First-principles data

With r2SCAN with HSE06 band edges, we obtain for a Zr_Sc center in Sc3 Se6 Y1 in P21/m, no. 11 (site 2e, (x, y, z) = (0.71, 0.25, 0.98), μ limit with the lowest defect E_form) an energy of formation for net charge +1 with the electron chemical potential at the VBM of -1.04 eV and an energy of formation for net charge 0 with the electron chemical potential at the VBM of 0.10 eV.
Calculations on S on As's site in SrGa2As2 in P2/m (site 2n at 0.24 0.5 0.02, in the growth that favours it most) with r2SCAN with HSE06 band edges (remark: further charges may be stable) yield an energy of formation for net charge +1 with the electron chemical potential at the VBM of 1.31 eV and an energy of formation for net charge -1 with the electron chemical potential at the VBM of 2.82 eV.